DFT results

formula & space group & system & functional & remark & result \\
\hline
TaAu2Cu & P4mm & - & r2SCAN & - & average DOS within approximately ±0.2 eV of the Fermi level 0.590 states/eV per atom; mean Fermi speed 4.882 10⁵ m/s \\
CrCo$_4$Ga$_3$ & P4/mmm, No. 123 & - & PBEsol & - & average DOS within approximately ±0.4 eV of the Fermi level 0.719 states/eV per atom; spin polarization near the Fermi level 43.43 %; largest atomic spin magnetic moment 1.444 μ_B \\
Mg2Sc2Cu & I4/mmm & (110) surface, 9.2 Å film & r2SCAN & - & vacuum work function 3.57 eV \\
HgZn4Se3STe & Pm & - & PBEsol & - & mass density 5.959 g/cm^3; mean nearest-neighbour (NN) spacing 2.448 Å; a-axis lattice constant 7.019 Å; cell length b 4.046 Å; unit-cell edge length c 17.01 Å; conventional-cell β 97.88 degrees \\
YZnRhGe$_2$ & I$\bar{4}$m2, No. 119 & (100) slab, film thickness 8.0 Å & HSE12s & doubtful & vacuum work function 3.68 eV \\
Ge2Si7C & Imm2 & - & r2SCAN & - & E$_f$ 0.21 eV atom⁻¹ \\
Mg$_2$HfO$_4$ & C2/m, No. 12 & (010) slab, film thickness 8.2 Å & LDA & - & IP 4.71 eV \\
LiTiTe$_2$ & P$\bar{3}$m1, No. 164 & - & PBEsol & - & average DOS within approximately ±0.2 eV of the Fermi level 0.573 states/eV per atom; mean Fermi speed 3.105 10⁵ m/s; spin polarization near the Fermi level 17.10 %; largest atomic spin magnetic moment 0.443 μ_B \\
Rh9BiP5 & P2 & far pair & HISS & - & average DOS within approximately ±0.4 eV of the Fermi level 0.285 states/eV per atom \\
Mn$_6$Al$_{11}$Tl & P$\bar{1}$, No. 2 & two solute atoms far from each other & HSE06 & not the ground state & average DOS within approximately ±0.4 eV of the Fermi level 0.402 states/eV per atom; spin polarization near the Fermi level -23.73 %; net spin magnetisation per cell 38.02 μ_B; largest atomic spin magnetic moment 3.724 μ_B \\
Pd3AuSb8 & R-3 & - & PBEsol & - & E$_f$ -0.30 eV atom⁻¹ \\
FeCo$_2$Ga$_4$ & I4/mmm, No. 139 & - & PBEsol+DMFT & - & maximum PM-phase persistent d-shell moment 0.389 μ_B; instantaneous d-shell moment (maximum over sites) 1.770 μ_B; quasiparticle mass enhancement 1/Z 1.554 \\